DFT results

[optB86b-vdW] orthorhombic AgAlS2Se2Zn2 (Fmm2, orthorhombic): mixing energy relative to AgZn2AlSe4 and AgZn2AlS4 in the I-42m structure = 7.845 meV atom⁻¹
[HSE06] monoclinic AgAlS3SeZn2 (Cm, monoclinic) (remark: doubtful: it includes the strain energy of another functional's geometry): mixing energy relative to AgZn2AlSe4 and AgZn2AlS4 in the I-42m structure = 3.980 meV atom⁻¹